Computed values

According to LDA (VWN), lithium silver aluminum selenide (LiAgAl₂Se₄) (I4̄2m) (remark: doubtful) has a hole effective mass (harmonic mean over directions) of 0.852 m_e.